compound, space group, theory, electronic DOS in a window of about ±0.2 eV centered on the Fermi energy [states/eV per atom]
TiSi3NbC5, P3m1, GAM, 0.302
monoclinic Ag₇Cu, "C2/m, #12", r2SCAN+rVV10, 0.242